Calculated properties

transition-state theory on r2SCAN+rVV10 gives the reaction Si-H* + SiMe3(NMe2) → Si-SiMe3* + HNMe2 (SiMe3(NMe2) = (dimethylamino)trimethylsilane) on NH2/H-terminated Si(100)-(2×1) (one of each per dimer, all NH2 on the same side of the dimer row) (1.18 nm² cell, gas at 10 Pa) (remark: this method missed its lab check on sticking probabilities; a higher saddle may lie on the way; the saddle covers only part of the step; with estimated vibrations) a log10 of the forward prefactor in s⁻¹ at 250 °C, with the adsorbed state as the initial state of 9.8 and a log10 of the forward rate constant from the adsorbed state (s⁻¹) at 250 °C of -4.5. PBEsol + Boltzmann transport with a constant relaxation time gives MgCo6Ge6 in P6/mmm (r2SCAN structure) (remark: the same calculation in r2SCAN missed its lab check on Hall coefficients for a constant mean free path; so anisotropic that a polycrystal's value can lie far from the mean) a 295 K ordinary Hall coeff. (low field, B along a, − for electrons, + for holes) of 0.903 ×10⁻¹⁰ m³/C, a low-field ordinary Hall coefficient R_H at 295 K for B ∥ c of -12.2 ×10⁻¹⁰ m³/C and a direction-averaged ordinary low-field Hall coefficient R_H at 295 K (negative for electrons) of -3.46 ×10⁻¹⁰ m³/C.